DFT results

At the r²SCAN shifted to the HSE06 gap level, MgTiIrGa (space group F-43m) shows a refractive index at long wavelengths of 4.24, an electronic permittivity of 17.9, a refractive index at 589 nm of 6.51, an onset of direct absorption at 1 per μm of 1.80 eV, a computed onset above band gap of 0.15 eV and an onset of direct absorption at 10 per μm of 2.04 eV.
At the r²SCAN+rVV10 shifted to the HSE06 gap level, C4H9CdCl3N2O (space group P2_1/c) shows a refractive index at long wavelengths of 1.69, an electronic permittivity of 2.86, a refractive index at 589 nm of 1.72, a birefringence at long wavelengths of 0.085, a birefringence at 589 nm of 0.091 and a Abbe number of 39.
At the r²SCAN+U+rVV10 shifted to the HSE06 gap level, CsBiCo2Cl8 (space group R-3) shows a refractive index at long wavelengths of 1.87, an electronic permittivity of 3.51, a refractive index at 589 nm of 1.93, a birefringence at long wavelengths of 0.020, a birefringence at 589 nm of 0.025 and a Abbe number of 24.
According to r²SCAN shifted to the HSE06 gap, Rb2Zn3PuF12 (space group R-3m) has a refractive index at long wavelengths of 1.52, an electronic permittivity of 2.32, a refractive index at 589 nm of 1.54, a birefringence at long wavelengths of 0.021, a birefringence at 589 nm of 0.022 and a Abbe number of 54.
According to r²SCAN+rVV10 shifted to the HSE06 gap, Mg2Al2S5 (space group P-3m1) has a refractive index at long wavelengths of 2.19, an electronic permittivity of 4.81, a refractive index at 589 nm of 2.27, a birefringence at long wavelengths of 0.052, a birefringence at 589 nm of 0.066 and a Abbe number of 23.
According to r²SCAN+U shifted to the HSE06 gap, Mg10FeO11 (space group P-1) has a refractive index at long wavelengths of 1.74, an electronic permittivity of 3.02, a refractive index at 589 nm of 1.76, a birefringence at long wavelengths of 0.003, a birefringence at 589 nm of 0.003 and a Abbe number of 56.
According to r²SCAN+U shifted to the HSE06 gap, KV2O4(SeO3) (space group Pnma) has a refractive index at long wavelengths of 1.90, an electronic permittivity of 3.62, a refractive index at 589 nm of 1.96, a birefringence at long wavelengths of 0.062, a birefringence at 589 nm of 0.077 and a Abbe number of 20.
At the r²SCAN+U shifted to the HSE06 gap level, Ra2NiNpO6 (space group Fm-3m) shows a refractive index at long wavelengths of 2.20, an electronic permittivity of 4.85, a refractive index at 589 nm of 2.29, a Abbe number of 19, an onset of direct absorption at 1 per μm of 3.68 eV and a computed onset above band gap of 0.26 eV.